First-principles data

With DFT (r2SCAN), we obtain for Y3GaAl3N7 (Cm) (remark: doubtful) a hole mass (harmonic mean over directions) of 3.114 m_e.
Calculations on a two-dimensional (2D) nanosheet of UB2O6 (C2/c) (1L) with r²SCAN+D3(BJ) yield a hole mass (harmonic mean over directions) of 4.233 m_e.
With HISS, we obtain for Rb2PdF3Br (Amm2) (remark: doubtful) a hole mass (harmonic mean over directions) of 1.594 m_e.
Calculations on Na2Sc2TiSn3O12 (R3) with DFT (r2SCAN) (remark: doubtful) yield a hole mass (harmonic mean over directions) of 4.732 m_e.
With rev-vdW-DF2, we obtain for ZrW2O8 (P-3m1) (remark: doubtful) a hole mass (harmonic mean over directions) of 3.375 m_e.
With DFT (PBEsol), we obtain for CaBiS2Cl (C2/m) a hole mass (harmonic mean over directions) of 1.921 m_e, a shear modulus (Hill average) of 17.91 GPa, a Young's modulus (Hill average) of 45.58 GPa, a Poisson's ratio (Hill average) of 0.272 and a longitudinal speed of sound in a polycrystal of 3.565 km/s.
Calculations on AgHg2BSe4 (I-4) with TASK yield a hole mass (harmonic mean over directions) of 0.139 m_e.
With r²SCAN+rVV10, we obtain for Sr6TiMnSn2O14 (Amm2) a hole mass (harmonic mean over directions) of 1.478 m_e and a largest spin moment on one atom of 2.601 μB.
Calculations on In3P2As (Pmm2) with DFT (r2SCAN) yield a hole mass (harmonic mean over directions) of 0.130 m_e.
With DFT (r2SCAN), we obtain for Mg2Ge2PAs3 (C2) a hole mass (harmonic mean over directions) of 0.227 m_e, a shear modulus (Hill average) of 31.01 GPa, a Young's modulus (Hill average) of 79.94 GPa, a Poisson's ratio (Hill average) of 0.289, a longitudinal speed of sound in a polycrystal of 5.176 km/s and a transverse speed of sound in a polycrystal of 2.820 km/s.
Calculations on AuAlSeS (Cm) with SG4 (remark: doubtful) yield a hole mass (harmonic mean over directions) of 0.556 m_e.
With DFT (LDA), we obtain for BiAs7Se12 (Pm) (remark: doubtful) a hole mass (harmonic mean over directions) of 1.680 m_e.
Calculations on KNaSrCaBr6 (R3) with DFT (LDA) yield a hole mass (harmonic mean over directions) of 0.951 m_e and an energy of mixing from KNaSr2Br6 and KNaCa2Br6 in the R3 structure of 3.223 meV/atom.
Calculations on Mg6Cd2Zn4Te3S9 (Pm) with DFT (PBEsol) yield a hole mass (harmonic mean over directions) of 0.396 m_e and an energy of mixing from Mg3CdZn2S6 and Mg3CdZn2Te6 in the R3m structure of 68.93 meV/atom.
Calculations on Mg3Se2Te (Cc) with hybrid DFT (HSE06) (remark: doubtful) yield a hole mass (harmonic mean over directions) of 0.884 m_e.
With TM, we obtain for BaTaSbO6 (P312) a hole mass (harmonic mean over directions) of 2.295 m_e and an energy of mixing from BaTa2O6 and BaSb2O6 in the P-31m structure of 33.74 meV/atom.